First-principles data

Q: What does harmonic transition-state theory on RPBE//rev-vdW-DF2 give for the reaction (CH3)3CNH2* → CH3C(CH2)(CH3)NH2* + H* on Mo(110) precovered with 5.3 Br per nm² (1.12 nm² cell) (remark: the layer rearranges into a higher form than its reference, and a lower one may exist; any barrier to entering the layer is left out; may be too fast, as any rise to the separated fragments isn't counted)?
A: The decadic logarithm of the reactive sticking coefficient at 300 °C in the absence of blocking by the layer is -18.2.

Task: estimate the HSE result for a complex of a vanadium dopant on a Si site and a P dopant on a Si site in 4H-silicon carbide (P63mc) (4H polytype, charge 0, spin 1, on the quasi-cubic site of Si and the quasi-cubic site of Si, about C1 symmetry, nucleus: V with 4 C at 2.01 to 2.06 Å, part of the defect and with the most spin) (remark: transition-metal guests' couplings missed their lab check; the orbital term is left out, and may be large).
Answer: weakest principal component of the vanadium-51 hyperfine coupling -54.5 MHz, intermediate-magnitude principal value of the ⁵¹V hyperfine tensor -70.4 MHz, largest-magnitude principal value of the ⁵¹V hyperfine tensor -84.8 MHz and core spin-polarization contribution to A_iso(⁵¹V) -231 MHz